Crystal & System & Functional & Remark & Result \\
\hline
c-ZnS:I (F-43m) with I_S on 6.25% of S sites, 1.6×10²¹ cm⁻³ & periodic array of neutral dopants, at the undoped r2SCAN lattice, no spin-orbit coupling & TASK on r2SCAN geometries & not checked against measurements & number of conduction electrons per impurity atom 1 \\
the reaction Ru(cymene)(chd)* → Ru(cymene)* + chd* on Ru(0001) precovered with 3.8 NH per nm² & 1.59 nm² cell, chd: 1,3-cyclohexadiene, cymene: p-cymene & r2SCAN+rVV10//rev-vdW-DF2 & the same calculation in rev-vdW-DF2 missed its lab check on clean surfaces' barriers; the path may rise further; any barrier to entering the layer is left out; only an estimate, as no saddle converged & TS energy vs. gas-phase reactant -0.18 eV \\
CoSi$_2$(110) slab with one Nb atom substituted at the Si site 1.9 Å below its Co/Si-terminated surface & - & r2SCAN+rVV10 on rescaled rev-vdW-DF2 geometries & the same calculation in rev-vdW-DF2 missed its lab check on pure metals & substitution energy of Nb for Si relative to bulk Nb and bulk Si 0.38 eV; segregation energy E$_{seg}$ with respect to the same type of site at a depth of 3.8 Å (negative if this site is favoured) -0.21 eV \\
α-cristobalite SiO$_2$(101) slab with 4.9 single Si–OH groups per square nanometer of surface & reaction O-Si(SiCl3)(OH)2* + H2O → O-Si(OH)3* + SiHCl3 (co-reactant's ligand exchange; following O-H* + Si2Cl6 → O-Si(SiCl3)Cl2* + HCl and then O-Si(SiCl3)Cl2* + H2O → O-Si(SiCl3)Cl(OH)* + HCl and then O-Si(SiCl3)Cl(OH)* + H2O → O-Si(SiCl3)(OH)2* + HCl; the grafted Si is bonded to one O of the surface; SiCl3 = trichlorosilyl), 1.63 nm² cell & transition-state theory on rev-vdW-DF2//r2SCAN+rVV10 & r2SCAN+rVV10 missed its lab check on barriers; a higher saddle may lie on the way & decadic logarithm of the rate of passage over the barrier (s⁻¹ per empty site) starting from gas at 1 Torr and 100 °C -3.8; decadic logarithm of the rate of passage over the barrier (s⁻¹ per empty site) starting from gas at 1 Torr and 200 °C -2.8; decadic logarithm of the rate of passage over the barrier (s⁻¹ per empty site) starting from gas at 1 Torr and 300 °C -2.1; decadic logarithm of the rate of passage over the barrier (s⁻¹ per empty site) starting from gas at 1 Torr and 400 °C -1.6; base-10 logarithm of the forward reaction rate constant (s⁻¹) from the adsorbed complex at 100 °C -2.6; base-10 logarithm of the forward reaction rate constant (s⁻¹) from the adsorbed complex at 200 °C 0.3 \\